{"compound": "CF2 on GaAs(100)-(2×2) whose top layer is As dimers, each capped by one H", "system": "0.78 intact molecules per nm²", "method": "rev-vdW-DF2//r2SCAN+rVV10", "remark": "not checked against measurements; at best metastable, as a reacted form is lower in r2SCAN+rVV10; a bond of the surface opens", "E_ads (negative for stable adsorption) [eV]": -1.24}
{"compound": "AlCl3F adsorbed on Al-terminated Al3Ta(110) precovered with 8.6 F per nm²", "system": "1.4 nm² cell", "method": "r2SCAN+rVV10//rev-vdW-DF2", "remark": "the same calculation in rev-vdW-DF2 missed its lab check on clean surfaces; the surface itself rearranges; an adsorbed state may be short-lived", "reaction energy to form it from solid aluminum and gaseous HCl, HF and H2 [eV]": -7.02}
{"compound": "SiH3N(CH3)2* → SiH2N(CH3)2* + H* on Si-terminated IrSi(011) (b < a < c) with 7.6 Cl nm⁻² preadsorbed", "system": "1.57 nm² of surface per periodic cell", "method": "rev-vdW-DF2", "remark": "this method missed its lab check on clean surfaces' barriers; the layer rearranges into a higher form than its reference, and a lower one may exist; any barrier to entering the layer is left out", "transition-state energy relative to the gas-phase reactant [eV]": -0.02}
{"compound": "α-quartz silicon(IV) oxide", "space_group": "P3221, No. 154", "system": "Cd replacing Si (Cd_Si), charge +2, spin 2, about C2 symmetry, nucleus: O with 2 Si at 1.59 to 1.63 Å, 2.47 Å from the atom with the most spin, mean of 2 alike", "method": "DD-PBE0 on HSE06 geometries", "remark": "a lower, rearranged state exists; the ground state is unsure", "isotropic hyperfine parameter a for ¹⁷O [MHz]": -1.94, "electron–nuclear dipolar coupling constant T for ¹⁷O (A∥ = A_iso + 2T) [MHz]": -3.42, "¹⁷O quadrupolar coupling constant CQ [MHz]": -5.33, "spin density integrated over the atom's Voronoi cell [electrons]": 0.069}
{"compound": "a regular O atom near the interface of SiO2 on Si0.5Ge0.5(001) strained to Si", "system": "0.1 Å into the Si0.5Ge0.5 from interface 2, total charge +1, reaction: H in a bond of the channel → H on the interface's O", "method": "r2SCAN", "remark": "one path at one site in one model; more than one step, with one saddle converged; only H's modes are counted; not checked against measurements", "ΔZPE of the forward barrier for H [eV]": -0.109, "zero-point correction to the forward migration or reaction barrier for ²H [eV]": -0.077, "ZPE correction to the reverse activation energy (H) [eV]": -0.217, "change in reverse barrier height due to zero-point energy, D case [eV]": -0.153, "ΔZPE of reaction for H [eV]": 0.108, "change in reaction energy due to zero-point energy, deuterated [eV]": 0.076}
{"compound": "gaseous Ni(MeCp)H", "system": "name: hydrido(methylcyclopentadienyl)nickel", "method": "binary-encounter-Bethe (BEB) theory on G0W0 levels//ωB97X-D3(BJ)", "remark": "not checked against measurements", "70 eV total electron ionisation (EI) cross-section [Å²]": 18.0, "100 eV total electron ionisation (EI) cross-section [Å²]": 17.9, "200 eV total electron ionisation (EI) cross-section [Å²]": 14.9, "500 eV total electron ionisation (EI) cross-section [Å²]": 9.29, "1000 eV total electron ionisation (EI) cross-section [Å²]": 5.79}
{"compound": "gallium mononitride", "system": "Pd replacing Ga (Pd_Ga), charge 0, spin 3/2, about C3v symmetry, nucleus: Ga with 4 N at 1.93 to 1.95 Å, 3.2 Å from the atom with the most spin, mean of 3 alike", "method": "r2SCAN on HSE06 geometries", "remark": "the isotropic part lacks core polarization; in a test radical the isotropic part was over 25% off the all-electron value", "⁶⁹Ga isotropic hyperfine coupling [MHz]": -8.30, "anisotropic part (A∥ − a_iso)/2 of the ⁶⁹Ga hyperfine interaction [MHz]": 0.80}
{"compound": "Sb substituting for Si at the coincidence interface of Si-terminated CoSi2(111) with N-terminated wurtzite AlN(000-1)", "system": "most stable site, one solute atom per 1.10 nm², matched at 9:13 surface cells, rotated by 13.9°, AlN strained by 0.7% and 0.7%", "method": "r2SCAN", "remark": "an idealized interface, with no sites tried inside the AlN", "minimum Sb-Co distance from the solute [angstrom]": 2.43, "minimum Sb-Si distance from the solute [angstrom]": 2.78, "QTAIM charge of the Sb solute [e]": 0.29, "V_Vor(Sb solute) [Å^3]": 17.2}
{"compound": "amorphous gallium zinc oxide with an atomic Ga:Zn ratio of 1:5", "system": "Zn atom (bonded to 4 O; 3.61 Å from the defect) at interstitial H (charge -1; as H on metal; nearest metals Zn at 1.6 Å, Zn at 1.7 Å, Zn at 2.5 Å, Zn at 3.0 Å and Ga at 3.0 Å)", "method": "r2SCAN", "remark": "not checked against measurements; a learned potential made the glass; usually not the lowest form at this charge; includes a lasting rearrangement of the glass; without the cell's charged background, about 0.2 eV higher per unit of positive charge; with the core hole its sign may differ", "ΔEB(Zn 1s, initial state) with respect to the pristine-film Zn average [eV]": -0.53, "initial-state Zn 1s core-level binding energy shift relative to the same atom in the defect-free structure [eV]": -0.63}
{"compound": "rutile titanium(IV) oxide", "system": "Ir replacing Ti (Ir_Ti), charge 0, spin 1/2, about C2h symmetry, nucleus: O with 3 Ti at 1.94 to 1.98 Å, 4.57 Å from the atom with the most spin, mean of 4 alike", "method": "HSE06", "¹⁷O A-tensor eigenvalue of smallest magnitude [MHz]": 0.21, "oxygen-17 hyperfine interaction tensor eigenvalue with the middle absolute value [MHz]": 0.26, "¹⁷O principal hyperfine coupling constant (largest in magnitude) [MHz]": -1.03, "core-polarization contribution to the ¹⁷O isotropic hyperfine coupling constant [MHz]": 0.29}
{"compound": "clean C54 TiSi2(001) surface", "system": "Br atom (bonded to Ti of the surface; one of 2 alike) of reacted Br2 (split into 2 × Br (on Ti)), adsorbed at an areal density of 0.64/nm²", "method": "PBEsol ΔSCF on r2SCAN+rVV10 geometries", "remark": "its lab check passed, but had no case like this; the thin slab distorts; the surface is metastable, as it has a lower form; other products may be lower", "Br 3d5/2 binding energy (referenced to the Fermi level, calibrated to one measured line) [eV]": 68.52}
{"compound": "gas-phase silylation Ni(Me-amd)2 + SiH4 → Ni(Me-amd)(SiH3) + HMe-amd", "system": "HMe-amd: N,N'-dimethylacetamidine, Me-amd: N,N'-dimethylacetamidinate", "method": "ωB97X-D3(BJ)", "ΔS‡(298 K, 1 bar) from separated reactants on the triplet surface [J/(mol K)]": -115.9, "ΔZPE‡ relative to separated reactants (triplet path) [kJ/mol]": -3.3}
{"compound": "(2×1)-reconstructed Ge(100) surface with each dimer atom capped by a single H", "system": "etch step (*Ge)2GeBr2 + Br2(g) → (*Ge)GeBr3 + *GeBr (Br2 breaking the Ge-Ge back bond; once the site has reacted with 1 HBr), computational cell spanning 1.28 nm² in the surface plane", "method": "HSE06-D3(BJ)//r2SCAN+rVV10", "remark": "its k-points omit Γ, so the gap may be too wide", "computed pre-reaction bandgap of the thin slab with surface states [eV]": 1.85, "vacuum-aligned HOMO level of the starting slab [eV]": -5.41, "pre-reaction lowest unoccupied energy level of the slab with respect to vacuum [eV]": -3.57, "computed Eg (thin slab with surface states, after the step, any gaseous product desorbed) [eV]": 1.49, "highest occupied energy level of the slab relative to vacuum after the reaction step and removal of any gaseous product [eV]": -5.89, "vacuum-referenced energy of the slab's lowest unoccupied state after reaction and desorption of any volatile product [eV]": -4.40}
{"compound": "amorphous indium gallium oxide with an atomic In:Ga ratio of 3:1", "system": "O atom (bonded to 1 In and 2 Ga; 3.30 Å from the defect) at interstitial H (charge +1; as a hydroxyl; nearest metals Ga at 2.2 Å, In at 2.6 Å, In at 2.6 Å, In at 2.7 Å and In at 2.7 Å)", "method": "HSE06 on r2SCAN geometries", "remark": "such values missed their lab check; a learned potential made the glass", "¹⁷O quadrupolar coupling constant C_Q [MHz]": 5.62}
{"compound": "V_O near the interface of amorphous Al2O3 deposited on monolayer WSe2", "system": "3-coordinated site (all Al) in amorphous Al2O3, 4.3 Å away from interface 2", "method": "HSE06+D3(BJ)", "remark": "one site in one model; includes a wider rearrangement of the stack; the defect moves or rebonds away from this site; not converged with the cell's size; a lower structure may be missing; this method missed its lab check", "disproportionation energy U_eff for 2 D^q → D^(q+1) + D^(q−1), q = +1 [eV]": -1.72}
{"compound": "c-boron nitride", "system": "Ir replacing B (Ir_B), μi = μi(pure element) for every species", "method": "HSE06", "remark": "a hybrid suits this metal reservoir poorly; not checked against measurements", "defect formation energy at mid-gap [eV]": 12.79, "most stable charge state with the Fermi level at midgap [e]": 0.00, "defect formation energy at the valence band maximum (q = +2) [eV]": 8.46, "defect formation energy at the valence band maximum (q = +1) [eV]": 10.04, "defect formation energy at the valence band maximum (q = 0) [eV]": 12.79, "defect formation energy at the valence band maximum (q = -1) [eV]": 16.53}
{"compound": "product complex for the gas-phase ligand-exchange reaction InF3 + TiCl4 → InClF2 + TiCl3F", "system": "calculated as a singlet", "method": "ωB97X-D3(BJ)", "indium–fluorine distance for the bond that the reaction cleaves [angstrom]": 4.70, "MBO of the In–F bond that breaks in the reaction": 0.00, "titanium–chlorine distance for the bond that the reaction cleaves [angstrom]": 5.00, "MBO of the Ti–Cl bond that breaks in the reaction": 0.00, "separation of the indium and chlorine atoms between which the reaction forms a bond [angstrom]": 2.27, "Mayer bond order of the new In–Cl bond made by the reaction": 1.08}
{"compound": "hydroxylated monoclinic HfO2(001), with 7.6 bridging OH per nm², then modified (OH replaced by F: 0.9 per nm²)", "system": "recoil ejection of F from the surface, kick along the outward normal to the F atom, which has 2 F-Hf bonds to the surface and lies 0.60 Å below the highest atom, 1.06 nm² cell at 0 K", "method": "PBEsol on r2SCAN geometries", "remark": "not checked against measurements", "unrelaxed binding energy of F (cost of removal as a neutral atom, all atoms fixed) [eV]": 7.54}
{"compound": "amorphous Ga-Zn oxide (Ga:Zn = 1:2)", "system": "Ga atom (with a share of the trapped electrons; neighbours O at 1.89, 1.91 and 1.99 Å; nearest metal Zn at 2.37 Å; 4.7 Å from the defect) at interstitial H (charge -1; as a hydroxyl; nearest metals Zn at 2.4 Å, Zn at 2.5 Å, Zn at 2.6 Å, Zn at 2.6 Å and Ga at 3.2 Å)", "method": "r2SCAN ΔSCF", "remark": "not checked against measurements; a learned potential made the glass; metals trap two of the electrons, and in HSE06 such forms are almost never as stable as charge +1; includes a lasting rearrangement of the glass; without the cell's charged background, about 0.2 eV higher per unit of positive charge", "core-electron binding energy shift ΔCEBE of Ga 2p from the Ga mean in the defect-free film [eV]": -0.81}
{"compound": "ordered Hf0.5Zr0.5O2", "space_group": "Pc, No. 7", "system": "interstitial N atom (N_i), spin magnetic moments of 0 and 1 μB in charge states +5 and +4, respectively, metastable in charge state +4", "method": "r2SCAN + one-dimensional multiphonon theory with HSE06 coupling", "remark": "a lower electronic state was found; one charge is never the lowest (negative U); an unsure charge correction; one vibration describes it poorly; one charge would lose its carrier to a band; a lower structure may be missing; from an extrapolated curve; other routes probably dominate; near or past the s-wave limit, so it only shows fast capture; such values missed their lab check badly, and real capture can be far faster", "direct multiphonon electron capture cross-section at 300 K, charge state +5 [cm²]": 3.2e-14}
{"compound": "amorphous indium zinc oxide with an atomic In:Zn ratio of 1:5", "system": "In atom (bonded to 5 O; 3.11 Å from the defect) at interstitial H (charge +1; as a hydroxyl; nearest metals Zn at 2.4 Å, Zn at 2.5 Å, Zn at 2.5 Å, Zn at 2.6 Å and Zn at 2.6 Å)", "method": "HSE06 on r2SCAN geometries", "remark": "such values missed their lab check, which had only other elements; a learned potential made the glass; includes a lasting rearrangement of the glass", "C_Q(¹¹⁵In) [MHz]": -126}
{"compound": "θ-Al2O3", "space_group": "C2/m", "system": "N on O's site, on the O site with 4 Al neighbours at a mean 1.93 Å, net spin 1 μB at charge 0 and 0 μB at charge -1, in a metastable form at charge 0", "method": "HSE06", "remark": "such values missed their lab check", "FWHM at 0 K of the luminescence from electron capture by a centre of charge 0 [eV]": 0.79}
{"compound": "gas-phase reaction of Pt(CH3)2(CO)2 with GeH4 giving the oxidative-addition product PtH(GeH3)(CH3)2(CO)2", "method": "PW6B95-D3(BJ)//ωB97X-D3(BJ)", "remark": "the same calculation in ωB97M-V missed its lab check on transition metals' reaction enthalpies", "ΔHr(T = 298 K) [kJ/mol]": 38.3}
{"compound": "SiH2I2 adsorbed on Si-terminated CoSi2(111) precovered with 3.4 (EtCp) per nm²", "system": "1.49 nm² cell", "method": "rev-vdW-DF2", "remark": "this method missed its lab check on clean surfaces; the layer has a lower arrangement that the search missed", "adsorption energy (negative values indicate binding) [eV]": -0.48}